First-principles data

We ran r2SCAN on an Au dopant on a Cu site in YNi$_{3}$Cu$_{2}$ [P6/mmm, hexagonal] (1-in-12 replacement) and found that its near-Fermi-level density of states (DOS, window half-width ≈ 0.4 eV) is 0.761 states/eV per atom.